With r2SCAN, we obtain for rhombohedral NbBi2TlO6 (space group R3) a mean Bader effective charge QB of Tl of 0.77 e, a mean Bader effective charge QB of Bi of 1.91 e, a mean Bader effective charge QB of Nb of 2.86 e and a mean Bader effective charge QB of O of -1.24 e.
With r2SCAN, we obtain for orthorhombic AlAg2Sr2 (space group Fdd2) a ρλ along the worst axis of 38.5 ×10⁻¹⁶ Ω m².
Calculations on rhombohedral Al2Cu3Mg2 (space group R-3m) with r2SCAN yield an EFG tensor eigenvalue Vzz for Mg of -0.77 ×10²¹ V/m², a ηQ(Mg) of 0.00, an unsigned quadrupole coupling constant (QCC) of Mg of 3.69 MHz, a highest NQR transition frequency for Mg of 1.11 MHz, an EFG tensor eigenvalue Vzz for Al of 1.04 ×10²¹ V/m² and a ηQ(Al) of 0.00.
Calculations on triclinic C10H10O6 (space group P-1) with r2SCAN+rVV10 yield an atomic volume of 8.6 A^3/atom.